Formula, Symmetry, Case, Method, Remark, Result
hexagonal lanthanum oxide, -, "Cr at the La position (Cr_La), charge 0, spin 3/2, about Cs symmetry, nucleus: O with 1 Cr at 1.93 Å and 3 La at 2.46 to 2.56 Å, 1.93 Å from the atom with the most spin, mean of 2 alike", DD-PBE0 on HSE06 geometries, -, isotropic ¹⁷O hyperfine constant A_iso -1.34 MHz; anisotropic ¹⁷O hyperfine coupling constant b (A∥ = a + 2b) 3.36 MHz; ¹⁷O CQ -2.53 MHz; spin-up minus spin-down electron count in the atom's Voronoi cell 0.050 electrons
the transition state of the gas-phase oxidative addition IrCl3 + N2H4 → Ir(NH2)2Cl3, -, triplet path, ωB97X-D3(BJ), -, "interatomic distance of the N–N bond undergoing cleavage 1.86 Å; Mayer bond order (MBO) of the N–N bond being broken 0.59; interatomic distance of the shorter forming Ir-N bond 2.01 Å; MBO of the shorter forming Ir···N bond at the TS 0.72; interatomic distance of the longer forming Ir-N bond 2.02 Å; Mayer bond order, Ir-N, longer of the forming bonds 0.71"
Al(C2H5)3 adsorbed on Al/Sc-terminated Al3Sc(111) precovered with 2.5 Me-amd per nm², -, "2.03 nm² cell, Me-amd: N,N'-dimethylacetamidinate", r2SCAN+rVV10//rev-vdW-DF2, "the same calculation in rev-vdW-DF2 missed its lab check on clean surfaces; the layer rearranges into a higher form than its reference, and a lower one may exist", Ead (negative = bound) -0.80 eV
reaction Rh(C2H4)2(Cp)* → Rh(cyclo[CCHCHCHCH])(C2H4)2* + H* on Rh(100), -, -, rev-vdW-DF2, "the barrier may be far too high, as the path may not begin at the reactant's lowest pose", "C–H distance in the transition state, breaking bond 1.54 Å; absolute value of the transition-state imaginary frequency, frozen slab 748 cm⁻¹; net Bader charge of the adsorbate at the transition state -0.43 e; change in forward activation energy on including zero-point energy -0.19 eV"
Al3Ir, P63/mmc, "freestanding nanowire (growth direction [0001], diameter 0.63 nm), 16 atoms per unit cell, composition Al12Ir4, T = 300 K, transport along the wire axis", PBEsol + non-self-consistent spin-orbit coupling on rescaled r2SCAN geometries, not checked against measurements; partly reconstructed from the ideal cut; very sensitive to the Fermi level, G_ball (ΔEF = -0.2 eV) 2.22 G₀; G_ball (ΔEF = -0.1 eV) 2.46 G₀; G_ball (ΔEF = +0.1 eV) 1.94 G₀; G_ball (ΔEF = +0.2 eV) 1.51 G₀
"Si2H6 adsorbed on Si(100)-(2×1) with one NH2 and one H per dimer, all NH2 on the same side of the row", -, "coverage 0.85 per nm², reacted: split into SiNH5 (with NH2 from the surface, unbound) and SiH3 (on Si), 1 Si-Si bond opened", ωB97M-V//r2SCAN+rVV10, not checked against measurements; other products may be lower, reactive adsorption energy relative to the gas-phase molecule (negative = exothermic) -0.71 eV
O-vacancy defect close to the HfO2-on-GaAs(001) interface (GaAs termination: Ga), -, "4.4 Å into the amorphous HfO2 from interface 2, the lower cation-terminated (001) face of GaAs against HfO2, at a site bonded to 3 Hf", HSE06 hybrid DFT, one site in one model; one charge is only metastable; this method missed its lab check; includes rebonding, "trap energy ET − Ev in GaAs band-edge reference, vertical transition 0 → +1 0.74 eV; energy gained by relaxing the defect in charge state +1 from the geometry of charge state 0 1.01 eV; ΔQ between the relaxed geometries of charge states +1 and 0 7.9 amu^½ Å"
Pca2₁ Hf0.5Zr0.5O2 with Si on 3.12% and Ce on 3.12% of the cation sites, -, "relaxed lattice parameters and positions (zero stress), one Hf15Zr15SiCeO64 SQS, no configurational averaging", r2SCAN meta-GGA, not checked against measurements, mean optical dielectric constant 4.92
O vacancy near the interface of nitrided SiO2 on 4H-SiC(11-20), -, "layer: amorphous SiO2, distance from interface 1: 2.0 Å, bonded atoms: 2 Si", HSE06 hybrid DFT, one site in one model; shallow levels aren't counted, energetically favored charge state across the whole 4H-SiC bandgap 0.00 e
amorphous Ga-Zn-O with Ga:Zn = 5:1, -, "O atom (bonded to 2 Ga and 1 Zn; 3.25 Å from the defect) at interstitial H (charge +1; as a hydroxyl; nearest metals Ga at 2.5 Å, Ga at 2.6 Å, Ga at 3.1 Å, Ga at 3.4 Å and Ga at 3.5 Å)", r2SCAN meta-GGA, "such values missed their lab check; a learned potential made the glass; the sign means little, as η is near 1", ¹⁷O quadrupole coupling C_Q (eQV_zz/h) 5.13 MHz; electric-field-gradient (EFG) asymmetry η 0.95
GaN(0001) with 0.75 ML Cl (relative to top-layer Ga), -, "ligand transfer Cl* + Al(CH3)3 → CH3* + AlCl(CH3)2, which hands CH3 to a top Ga atom (originally bonded to 3 N and 2 Cl), cell area 1.05 nm²", r2SCAN+rVV10, not checked against measurements; other bonds change too; the polar slab has an unscreened field, ΔE (separated reactants → separated products) -0.60 eV; desorption energy of the gaseous reaction product 0.45 eV
Si4O5N2 with an amorphous structure, -, "reaction Si-O + HBr → Si-Br + H-O of one molecule with one Si-O bond, single site chosen for a low-energy transition state: bond length 1.62 Å, Si under attack with 2 O and 2 N neighbors, departing O with 2 Si neighbors and a bond angle of 132°", PBE0-D3(BJ) on r2SCAN+rVV10 geometries, not checked against measurements; a learned potential made the glass, encounter complex energy relative to the infinitely separated molecule and glass -0.44 eV
4H-silicon carbide, -, "O–Ga defect pair (O_i–Ga_Si), 4H polytype, charge 0, Cs symmetry, atom: the defect's O, with 1 C, 1 Si and 1 Ga as neighbours", r2SCAN meta-GGA, -, largest principal self-force constant with all other atoms frozen 54.0 eV/Å²; intermediate principal value of the onsite force-constant tensor Φii (all other atoms clamped) 22.3 eV/Å²; self-force constant along the softest principal axis with the rest of the lattice frozen 4.77 eV/Å²
HfZrO4, Pc, "La on Hf's site next to Ti on Hf's site, polar orthorhombic phase, Hf and Zr in alternate (001) planes, charge 0, spin 1/2, about C1 symmetry, nucleus: Zr with 7 O at 2.03 to 2.24 Å, 3.21 Å from the atom with the most spin", PBEsol on HSE06 geometries, "hardly checked against measurements for such a metal; a lower, rearranged state exists; the isotropic part lacks core polarization", "b(⁹¹Zr) (axial hf coupling, A∥ = a + 2b) -0.36 MHz"
bare MgO(100) surface, -, "Co atom (bonded to 7 C) of intact adsorbed CoCp(CO)2, 0.71 nm⁻² coverage", r2SCAN ΔSCF on r2SCAN+rVV10 geometries, "not checked against measurements; less sure, as electrons probably drifted into a level that the hole pulls down; less sure for a transition metal in a compound", Co 2p3/2 chemical shift referenced to Co bonded to 7 C in gaseous cyclopentadienylcobalt dicarbonyl -0.31 eV; final-state (screening) part of the Co 2p3/2 shift (relative to Co bonded to 7 C in gaseous CoCp(CO)2) -1.01 eV
dinickel silicide, Pnma, "In at the Si position (In_Si), Δμi ≤ 0 and vacancy E_f ≥ 0 as the only bounds on the rich limits, no limits from other compounds", r2SCAN meta-GGA, not checked against measurements, heat of solution of bulk indium at the Ni-rich limit 0.30 eV; heat of solution of bulk indium at the Si-rich limit 1.88 eV
titanium aluminide, P4/mmm, "L1_0 structure, uniaxial strain normal to (100), lateral lattice fixed", r2SCAN meta-GGA, "run without spin, though a magnetic state lies lower at the highest stress; past the first instability in r2SCAN", spacing of the Ti-Ti neighbours stretched most by the load at 21% strain in tension 3.120 Å; spacing of the Ti-Ti neighbours stretched most by the load at 24% strain in tension 3.166 Å; spacing of the Ti-Ti neighbours stretched most by the load at 27% strain in tension 3.213 Å; spacing of the Ti-Ti neighbours stretched most by the load at 30% strain in tension 3.260 Å; spacing of the Ti-Ti neighbours stretched most by the load at 33% strain in tension 3.307 Å
diffusive transport of platinum along the Ir(111)/TiN(111) coincidence interface (TiN terminated by Ti), -, "coincidence-site match of 16:13 surface cells, θ = 13.9°, TiN strain 0.8%, 0.8%", RPBE, "the same calculation in r2SCAN missed its lab check; an idealized interface; metastable, as the host can rebuild around the defect", migration energy of the Pt–vacancy pair on Ir sites along [-101] 2.21 eV; migration energy of the Pt–vacancy pair on Ir sites along [1-21] 2.21 eV
reaction Ti(CH3)Cp2* → Ti(CH3)(Cp)* + (Cp)* on Si-terminated C49-TiSi2(021) (axes a < c < b), -, -, RPBE//rev-vdW-DF2, this method puts whole depositions too far uphill, ΔE of reaction with adsorbates at infinite separation -0.03 eV
"the first intermediate in the aqueous cleavage of the Si-Si bond of Si(OH)2-Si on an edge of a ten-atom cage cut from silicon and capped with H, as on a (100) face (a cluster model of silicon) by water (helped by NH3)", -, "3 further explicit waters, etchant at 1 mol/L, associative path; at this point: adduct", B3LYP-D4/C-PCM, -, length of the Si–Si bond to the leaving group 2.381 Å
HfSiO4, I41/amd, "La on Hf's site next to Ti on Hf's site, in its lowest form at each charge", HSE06 hybrid DFT, the supercell may bias an open shell's anisotropy; not checked against measurements, "CTL (+1/0) referenced to the valence band edge, cell volume changed hydrostatically by -1.5% 0.276 eV; CTL (+1/0) referenced to the valence band edge, cell volume changed hydrostatically by +1.5% 0.307 eV; thermodynamic transition level ε(+1/0) relative to the valence band maximum under -2% biaxial strain in the (001) plane 0.360 eV; thermodynamic transition level ε(+1/0) relative to the valence band maximum under +2% biaxial strain in the (001) plane 0.222 eV; ε(+1/0) − E_VBM for the lowest-energy orientation under [100] uniaxial stress at -1% strain 0.288 eV; ε(+1/0) − E_VBM for the lowest-energy orientation under [100] uniaxial stress at +1% strain 0.258 eV"
gas-phase ligand exchange Ti(N(CH3)2)2Cl2 + SiH2Cl2 → Ti(N(CH3)2)Cl3 + SiH2ClN(CH3)2, -, -, PW6B95-D3(BJ)//ωB97X-D3(BJ), not checked against measurements; a lower saddle may exist, "ΔHTS (298 K, singlet, step 2 of 2, vs. separated reactants) 5.9 kJ/mol"
W2C, P-31m, "F migration by the interstitial mechanism, at the highest saddle for diffusion in three dimensions, F next to 4 W and 3 C", r2SCAN meta-GGA, "rough, from a coarse k-mesh", trace of the relaxation volume tensor 12.1 Å³
gaseous Rh(EtCp)(cod), -, "name: (1,5-cyclooctadiene)(ethylcyclopentadienyl)rhodium", binary-encounter-Bethe (BEB) theory on G0W0 levels//ωB97X-D3(BJ), not checked against measurements, total cross section for ionization by electron impact at 50 eV 46.5 Å²; total cross section for ionization by electron impact at 70 eV 48.5 Å²; total cross section for ionization by electron impact at 100 eV 46.8 Å²; total cross section for ionization by electron impact at 200 eV 36.7 Å²; total cross section for ionization by electron impact at 500 eV 21.4 Å²; total cross section for ionization by electron impact at 1000 eV 12.9 Å²